First-principles data

We ran r²SCAN+rVV10 with HSE06 band edges on Pd(111) on BaF2(111) (fluorite structure) and found that its electron barrier is 4.12 eV.
We ran r2SCAN on the HfPt$_3$/SiGe(001) contact and found that its interface energy is 0.84 J/m².
When the B2 PrCd(110)/trigonal BaMg$_2$P$_2$(0001) interface is calculated with r²SCAN+rVV10 (remark: this method failed a lab check: work of separation), the work of separation is 1.30 J/m².
When the SrHf$_x$Ti$_{1-x}$O$_3$ (x = 0.5)/PbTiO$_3$ heterojunction, strained to Sr$_{0.5}$Pb$_{0.5}$TiO$_3$ (001) is calculated with a dielectric-dependent hybrid + SOC (remark: this method failed a lab check: barrier for electrons), the electron barrier from the first layer into the second is -1.001 eV.